Compound  Symmetry  Method  Remark  Ballistic conductance per unit area across the (111) plane [×10¹⁵ S/m²]  ⟨G/A⟩ in the ballistic limit, averaged over all plane normals [×10¹⁵ S/m²]
Lu2Ni2Al  Immm  RPBE  not checked against measurements  0.603  0.559